compound	case	theory	remark	result
a free-standing (001) film of 6 cation layers cut from tetragonal (P42/nmc) HfO2	indexed on a 3.6 × 3.6 × 5.2 Å cell, with 1 HCl taken up on each face per 25 Å² cell	r2SCAN+rVV10	not checked against measurements; the film left that phase as it relaxed, and what it became depends on the search; sensitive to the arrangement of H	mean bond length of Cl bound to 1 cation (at the face with the lower vacuum level) 2.44 Å; mean Bader charge of Cl bound to 1 cation (at the face with the lower vacuum level) -0.68 e; avg. O bond length (O CN = 2, lower-E_vac side) 1.96 Å; mean Bader charge on O atoms coordinated by 2 cations on the lower-vacuum-level face -1.25 e; avg. O bond length (O CN = 3, lower-E_vac side) 2.04 Å; mean Bader charge on O atoms coordinated by 3 cations on the lower-vacuum-level face -1.28 e
amorphous InGaZnO4 of low density (5.53 g/cm³)	-	r²SCAN	a learned potential made the glass	share of linked metal-oxygen polyhedra that share a corner 80 %; share of linked metal-oxygen polyhedra that share an edge 20 %; share of linked metal-oxygen polyhedra that share a face 0 %
gaseous AsH2(OSiMe3)	name: (trimethylsiloxy)arsine	ωB97X-D3(BJ)	-	zero-point vibrational energy 3.600 eV
dissociative electron ionisation of isolated AcOH (products: HOCO, CH3⁺, 2 e⁻)	parent molecule: acetic acid	B2GP-PLYP-D3(BJ)//ωB97X-D3(BJ)	this method's mean absolute error is over its lab check's limit	reaction threshold energy from thermochemistry at 0 K 13.74 eV
In-Ga-Zn oxide (amorphous, 1:1:2 metal atomic ratio)	Ga atom (bonded to 4 O; 3.41 Å from the defect) at an O vacancy (charge 0; the missing O was bonded to 1 In and 2 Ga; nearest metals Ga at 1.5 Å, Ga at 1.6 Å, In at 2.3 Å, Zn at 3.1 Å and Ga at 3.4 Å)	r²SCAN	not checked against measurements; a learned potential made the glass; with the core hole its sign may differ	initial-state Ga 1s core-level binding energy shift relative to the Ga average in the defect-free film 0.07 eV; Ga 1s BE shift (initial state only, same atom, defective minus pristine) 0.04 eV
aqueous conversion of [Pb(HPO4)(H2O)3] (distorted pyramidal, with the ion at the apex, singlet, ligand bound by 1 phosphoryl O, protonated at phosphoryl O) to [Pb(HPO4)(H2O)2] (trigonal pyramidal, singlet, ligand bound by 1 phosphoryl O, protonated at phosphoryl O)	balanced by liquid water; ligand, in any protonation state: phosphate	LC-ωPBE-D3(BJ)/SMD//B3LYP-D4 with no outer waters	not checked against measurements	ΔG⦵ at 25 °C -9.9 kJ mol⁻¹
wurtzite CoO(0001) with 5.7 bridging OH per nm² (a model of native cobalt oxide)	reaction [C5H7O2]* + Hf(NMe2)4 → NMe2* + [C5H7O2]Hf(NMe2)3* (Hf(NMe2)4 = tetrakis(dimethylamido)hafnium) at a full inhibitor layer of acetylacetone (enol) (bound by Hacac + OH* → C5H7O2* + H2O; 2.8 per nm²), cell footprint 1.40 nm², gas pressure set to 10 Pa	transition-state theory on optB88-vdW//r2SCAN+rVV10	not checked against measurements; a higher saddle may lie on the way; an unconfirmed saddle; other bonds change too; this method nearly closes the oxide's gap; with estimated vibrations	log10 of the rate constant from the adsorbed state in s⁻¹ at 250 °C -22.2
wurtzite gallium mononitride	Si replacing Ga (Si(Ga)), direction-averaged, q = +1, n_def = 1e20 cm⁻³, carrier-phonon scattering not included	HSE06 (partly with r2SCAN force constants) + T-matrix and Boltzmann transport	the same calculation in r2SCAN missed its lab check on dopants that give free carriers; the defect's scattering is probably a little low	κL (300 K, defect IFC perturbation only) 191 W/(m K)
gas-phase dissociative electron attachment e⁻ + RuMe2 → RuMe + CH3⁻	-	CCSD(T)//ωB97X-D3(BJ)	not checked against measurements	reaction threshold energy from thermochemistry at 0 K 2.27 eV
Ge3≡Ge• dangling bond near the HfO2/Ge(001) interface	0.7 Å into the Ge from interface 2, the lower (001) face of Ge against HfO2, total charge 0, reaction: Ge• + H2 → Ge-H + H	RPBE	one path at one site in one model; the released atom ends up bonded, not free; an end point may not be fully relaxed; more than one step, with one saddle converged; not checked against measurements	transition-state energy, ETS, with the bare neutral dangling bond and H2 in the gas phase as the energy zero 1.76 eV
bare Si(100), with buckled dimers (p(2×2))	O atom (in Cl2OW; bonded to W, and to Si of the surface) of reacted WOCl4 (split into Cl2OW (on Si) and 2 × Cl (on Si)), coverage 0.85 per nm²	r2SCAN+rVV10	other products may be lower	O–W bond length 1.85 Å; adsorbate–surface O–Si bond length 1.72 Å; height along the surface normal, measured from the adsorbate-free slab's topmost heavy atom 1.4 Å
oxidative addition reaction [Rh(cod)(acac)] + H2 → [RhH2(cod)(acac)] in the gas phase	acac: acetylacetonate, cod: 1,5-cyclooctadiene	transition-state theory with Eckart tunneling on PBE0-D3(BJ)//ωB97X-D3(BJ)	the same calculation in ωB97M-V missed its lab check on rates; may be far slower at low pressure	base-10 logarithm of the limiting high-pressure rate constant k∞ in cm³ molecule⁻¹ s⁻¹ at 100 °C -23.3; base-10 logarithm of the limiting high-pressure rate constant k∞ in cm³ molecule⁻¹ s⁻¹ at 200 °C -20.9; base-10 logarithm of the limiting high-pressure rate constant k∞ in cm³ molecule⁻¹ s⁻¹ at 300 °C -19.3; base-10 logarithm of the limiting high-pressure rate constant k∞ in cm³ molecule⁻¹ s⁻¹ at 400 °C -18.2
3-atom Rh cluster on θ-TaN(0001) with a full layer of NH in the sites of the next N	no reaction with the surface	r2SCAN+rVV10	this method missed its lab check; rests on an intact structure that is metastable against reacting with the surface; the program warned about an electronic state; the slab's magnetism may be an artefact; an idealized termination	energy of the heaped or upright form less the flat-lying form -0.84 eV
Al0.75Sc0.25N with 12.5% cation-site Si doping compensated by 4.17% cation-site vacancies in the layered-hexagonal (h-BN-type) phase, layers held planar	no applied stress, one SQS realization with cell contents Al28Sc12Si6N48	LDA	not checked against measurements	a lattice parameter 3.361 Å; unit-cell dimension along the c axis 4.199 Å
amorphous Al2O3 with 7.2 OH per nm²	reaction Ta(NMe2)5 → Ta(NMe2)4* + NMe2* (Ta(NMe2)5 = pentakis(dimethylamido)tantalum), 1.11 nm² cell	optB88-vdW//r2SCAN+rVV10	not checked against measurements; one patch of a glass that a learned potential made; other bonds change too; the slab has a lower form	annealed-surface reaction energy, separated reactants to adsorbed products -2.23 eV
amorphous silicon oxycarbide with 9% C and no H (modelled as Si42C10O64)	one triplet O2 molecule, at one cell's bottleneck, in a ring of 7 Si and 7 O atoms, centred 2.36 Å from the nearest atom of the undisturbed glass, closest contact O to O 2.48 Å	transition-state theory on r2SCAN+rVV10	not checked against measurements; the glass is a bond-switching model; the search can miss sites where the gas takes an electron or reacts; uncertain by an order of magnitude or more; a real film may be far more permeable	log10 of that cell's dilute-gas permeability in mol/(m s Pa) at 25 °C -24.5; log10 of that cell's dilute-gas permeability in mol/(m s Pa) at 200 °C -21.1; log10 of that cell's dilute-gas permeability in mol/(m s Pa) at 400 °C -19.4; log10 of that cell's dilute-gas permeability in mol/(m s Pa) at 900 °C -17.4